We ran PBEsol ΔSCF on r2SCAN+rVV10 geometries on a surface Ti atom (bonded to 8 Si, and to 5 C of the adsorbate; 0.5 Å above the adsorbate-free surface's top heavy atom) beside intact adsorbed CoCp2 on bare C54-TiSi2(001) (coverage 0.64 per nm²) (remark: its lab check passed, but had no case like this; the thin slab distorts; the surface is metastable, as it has a lower form; partly dissociated, with a bond stretched by over 18%; its calibration, in a metal, may not carry over) and found that its Ti 2p3/2 XPS peak position on a Fermi-referenced binding-energy scale calibrated with one measured line is 454.37 eV.